the reaction MoH2Cp2* → MoH2(cyclo[CCHCHCHCH])(Cp)* + H* on Mo(110) precovered with 4.6 NH per nm², 1.75 nm² cell
functional: RPBE//rev-vdW-DF2
remark: the barrier may be too high, as the path starts above the reactants' lowest state
ETS − E(gas-phase reactant): -0.32 eV

reaction Ru(Me-amd)2(CO)2* → Ru(Me-amd)(CO)2* + Me-amd* on Ru(0001) precovered with 12.6 Si per nm², 1.59 nm² cell, Me-amd: N,N'-dimethylacetamidinate
functional: optB88-vdW//rev-vdW-DF2
remark: the same calculation in rev-vdW-DF2 missed its lab check on clean surfaces' barriers; the layer has a lower arrangement that the search missed; the surface itself rearranges; the search may have missed a lower arrangement of the layer; the path may rise further; only an estimate, as no saddle converged
ETS − E(gas-phase reactant): -1.12 eV

Ir(acac)3* ⟶ Ir(acac)2* + acac* over Ir(211) at an acac precoverage of 1.1 nm⁻², 1.82 nm² cell, acac: acetylacetonate
functional: rev-vdW-DF2
remark: this method missed its lab check on clean surfaces' barriers; any barrier to entering the layer is left out; DFT didn't follow the whole path
ETS − E(gas-phase reactant): -1.42 eV

CH3CH2I* → C2H5* + I*, Rh(111), 2.5 Me-amd nm⁻² precoverage, 1.57 nm² cell, Me-amd: N,N'-dimethylacetamidinate
functional: rev-vdW-DF2
remark: this method missed its lab check on clean surfaces' barriers; any barrier to entering the layer is left out
ETS − E(gas-phase reactant): -0.66 eV